Calculated properties

Compound & Space group & Method & Volume-specific absorption cross-section σ$_{abs}$/V of a small sphere in H₂O (400–700 nm) [μm²/μm³] & Volume-specific absorption cross-section σ$_{abs}$/V of a small sphere in H₂O (700–1350 nm) [μm²/μm³] \\
\hline
tetragonal Y$_2$Rh$_3$IrGe$_4$ & No. 115 & r²SCAN & 19 & 5.6 \\
monoclinic Ag$_2$Zn$_2$Al$_3$ & No. 12 & r²SCAN & 7.1 & 2.5 \\
rhombohedral Ca$_2$LaAg$_9$ & No. 166 & r²SCAN & 45 & 3.3 \\
orthorhombic Ru$_2$RhGa$_3$ & No. 65 & r²SCAN & 17 & 10 \\
orthorhombic Yb$_2$CuGe$_6$ & No. 38 & r²SCAN & 14 & 3.7 \\
tetragonal Pd$_4$CuSb$_2$ & No. 123 & r²SCAN & 30 & 4.9 \\
tetragonal Nb$_3$Mo$_4$ & No. 139 & r²SCAN & 11 & 3.9 \\
cubic Ba$_2$AgSn & No. 225 & r²SCAN & 22 & 6.2 \\
orthorhombic La$_3$Sn$_2$Ge$_2$ & No. 71 & r²SCAN & 14 & 6.5 \\
La2ScAgO & P4/mmm & r²SCAN & 27 & 6.6 \\
tetragonal Pt$_4$Cu$_4$Au$_5$ & No. 87 & r²SCAN & 18 & 3.8 \\
cubic YMgAgCd & No. 216 & r²SCAN & 21 & 6.2 \\
tetragonal SrIn$_5$Ga & No. 123 & r²SCAN & 11 & 2.7 \\
tetragonal Y$_2$MgRh$_5$B$_2$ & No. 127 & r²SCAN & 17 & 6.5 \\
hexagonal ScZn$_2$ & No. 194 & r²SCAN & 24 & 4.9 \\
orthorhombic La$_2$MgGa & No. 63 & r²SCAN & 16 & 4.3 \\
hexagonal YMg$_2$Cu$_9$ & No. 194 & r²SCAN & 22 & 2.0 \\
monoclinic La$_8$PdGa$_2$ & No. 12 & r²SCAN & 16 & 4.0 \\
tetragonal Mg$_2$Ni$_4$C & No. 141 & r²SCAN & 23 & 6.0 \\
hexagonal NiGa$_2$Al$_6$ & No. 189 & r²SCAN & 6.3 & 2.3 \\
orthorhombic Ta$_{14}$NbW & No. 65 & r²SCAN & 18 & 4.1 \\
HoCu4In & F-43m & r²SCAN & 12 & 1.4 \\
SrPt2Bi2 & P21/m & r2SCAN+rVV10 & 20 & 6.8 \\
monoclinic Ca$_2$PtAu & No. 11 & r²SCAN & 17 & 11 \\